r2SCAN run on orthorhombic ordered In0.5Ga0.5Te [Pbca] finished: density = 5.26 g/cm³, energy above competing phases = 11 meV/atom, cohesive energy = 2.90 eV/atom
r2SCAN run on monoclinic Pd7Y3Si9 [C2] finished: density = 6.26 g/cm³, cohesive energy = 5.10 eV/atom, states at Fermi level = 0.414 per eV per atom
r2SCAN+D4 run on orthorhombic HfTe6 [Cmcm] finished: density = 6.37 g/cm³, energy above competing phases = 49 meV/atom, states at Fermi level = 0.33 per eV per atom
r2SCAN run on Mg3ZnO4 [Cm] finished: density = 3.56 g/cm³, energy above competing phases = 82 meV/atom, cohesive energy = 4.80 eV/atom
r2SCAN run on orthorhombic Ta6C5 [Cmmm] finished: density = 14.54 g/cm³, energy above competing phases = 70 meV/atom, cohesive energy = 8.41 eV/atom, states at Fermi level = 0.35 per eV per atom
r2SCAN+rVV10 run on cubic ordered In0.75Al0.25As [P-43m] finished: density = 5.23 g/cm³, energy above competing phases = 8 meV/atom, cohesive energy = 3.41 eV/atom
r2SCAN run on cubic Cu6AgO8 [Fm-3m] finished: density = 5.38 g/cm³, energy above competing phases = 86 meV/atom, cohesive energy = 3.83 eV/atom, states at Fermi level = 0.48 per eV per atom
r2SCAN+rVV10 run on monoclinic Al3SbP2 [Cc] finished: density = 3.19 g/cm³, energy above competing phases = 41 meV/atom, cohesive energy = 4.05 eV/atom
r2SCAN run on orthorhombic hafnium silicate [Cmcm] finished: density = 6.15 g/cm³, energy above competing phases = 162 meV/atom, cohesive energy = 7.02 eV/atom [measured: HfSiO4 (tetragonal, I41/amd): density 7 g/cm³ (298 K)]
r2SCAN run on monoclinic V8TlSe14S2 [Pm] finished: density = 4.65 g/cm³, energy above competing phases = 30 meV/atom, cohesive energy = 4.08 eV/atom, states at Fermi level = 0.23 per eV per atom
r2SCAN run on orthorhombic AuPtLa [Pmma] finished: density = 12.88 g/cm³, energy above competing phases = 23 meV/atom, cohesive energy = 5.35 eV/atom, states at Fermi level = 0.40 per eV per atom
r2SCAN run on tetragonal CuPt8Cr2Mg [P4/mmm] finished: density = 16.53 g/cm³, energy above competing phases = 37 meV/atom, cohesive energy = 5.24 eV/atom, states at Fermi level = 0.90 per eV per atom